Calculated properties

| formula | space group | system | method | remark | result |
|---|---|---|---|---|---|
| BaSrBi2S5 | Cm | +3.6% shear strain between [100] and [010] | PBEsol | - | static dielectric constant ε0 38.6 |
| Ba4Ge2SeS7 | P1, #1 | - | LDA | - | theoretical smallest direct gap 2.071 eV |
| Zn2AuRu | Fm-3m, #225 | - | HSE06 | - | formation enthalpy -0.13 eV per atom |
| Mo3V | Immm, #71 | - | HSE06 | - | lowest ω_opt(Γ) (< 0 if imaginary) 190.9 cm^-1 |
| AlAg2Ba2 | Immm, #71 | - | PET-OMAD-S (machine-learned potential) | - | formation enthalpy -0.20 eV per atom |
| SnMgP2 | I-42d, #122 | +2.4% uniaxial strain along [110] | PBEsol | doubtful | static dielectric constant ε0 12.2 |
| Al4Ga3InP8 | R3m, #160 | - | HISS | - | theoretical Eg 2.14 eV |
| Y2C3N6 | C2/m, #12 | +1.2% biaxial strain in the (001) plane | r2SCAN | - | strain-induced change in total energy 1.935 meV per atom; mean in-plane normal stress in the tension-positive convention 1.988 GPa |
| AlCu2Ni | P4/mmm, #123 | - | PBEsol | - | C13 136.7 GPa; C33 222.5 GPa; C44 98.61 GPa; ν_VRH 0.328 |
| Ti3S5Se | R3, #146 | - | rVV10 | without LO-TO splitting | highest optical phonon frequency at Γ 342 cm^-1 |
| Au2AlGaS4 | I-4 | - | HSE06 | - | me* 0.17 mₑ |
| Zr4Se3S5 | Cm, #8 | - | r2SCAN+D3(BJ) | - | formation enthalpy -1.76 eV per atom |
| GaIn6As7 | R3m, #160 | - | r2SCAN50 | - | volume per atom 26.6 Å3/atom |
| wurtzite BP | P63mc | +2% uniaxial strain along [11-20] | r2SCAN | - | average strain perpendicular to the loading direction -0.165 % |
| InNiPdMg | F-43m, #216 | - | HSE06 | without LO-TO splitting | highest optical phonon frequency at Γ 259 cm^-1 |
| stannite SnHgCu2Se4 | I-42m, #121 | +0.5% uniaxial strain along [110] | SevenNet-l3i5+D3(BJ) (machine-learned potential) | - | lowest ω_opt(Γ) (< 0 if imaginary) 28.60 cm^-1 |
| Nb5Sn | Cmmm | - | r2SCAN | - | density of states within about 0.2 eV of the Fermi energy 0.811 states/eV per atom |
| NbMo3Se8 | P-6m2 | - | MN15-L | - | density of states within about 0.4 eV of the Fermi energy 0.216 states/eV per atom |
| In2CaO4 | Fd-3m, #227 | - | r2SCAN+rVV10 | doubtful | reciprocal of the direction-averaged inverse hole effective mass 1.777 mₑ |
| Al2Co3Nb | P4/mmm, #123 | - | TM | - | volume per atom 12.1 Å3/atom |
| AuPt5 | P4/mmm, #123 | +1.2% biaxial strain in the (001) plane | PBEsol | without LO-TO splitting | highest optical phonon frequency at Γ 190 cm^-1 |
| HfNb3Ru2Zn2 | I4mm | - | r2SCAN+SOC | doubtful: the cell and its end members may not have kept one structure | formation energy referenced to the P4/mmm phases of Hf2RuZn and Nb2RuZn 41.33 meV per atom |
| Al2InBP4 | R3m, #160 | at 8 GPa | PET-OMat-S (machine-learned potential) | - | volume per atom 18.2 Å3/atom |
| InSbTeSSe | Pm | - | optB88-vdW | - | volume per atom 32.1 Å3/atom |
| V4ReMo3 | Fmmm | - | PBEsol | - | lowest ω_opt(Γ) (< 0 if imaginary) 158.7 cm^-1 |
| AlB2PAs2 | Imm2, #44 | - | PET-OMat-S (machine-learned potential) | - | lowest ω_opt(Γ) (< 0 if imaginary) 163.8 cm^-1; average κL at 300 K 96.08 W/m·K; lattice thermal conductivity (κxx + κyy + κzz)/3 at 300 K with one isotope per element 97.05 W/m·K |
| Pd2NiNa2Se4 | Fmmm, #69 | - | r2SCAN+rVV10 | - | formation energy referenced to the Fmmm phases of Na2Pd3Se4 and Na2Ni3Se4 0.160 meV per atom |
| Sb3Se2 | I4/mmm | - | rVV10 | - | volume per atom 27.9 Å3/atom |
| CoPdAg2In | P3m1 | +2.4% biaxial strain in the (0001) plane, other dimensions held | TASK | - | density of states within about 0.2 eV of the Fermi energy 0.495 states/eV per atom; spin polarization P close to the Fermi level -30.81 %; maximum spin magnetic moment on a single atom 2.218 Bohr magnetons |
| RbIBr2 | R-3m, #166 | - | HSE06 | - | theoretical smallest direct gap 3.242 eV |
| Zn4MgSe5 | I-4m2, #119 | -1.5% biaxial strain in the (001) plane | PBEsol | - | strain-induced change in total energy 2.390 meV per atom; mean in-plane normal stress in the tension-positive convention -1.124 GPa |
| CdCu2SiTe3Se | Cm, #8 | - | BLYP+U | - | volume per atom 29.5 Å3/atom |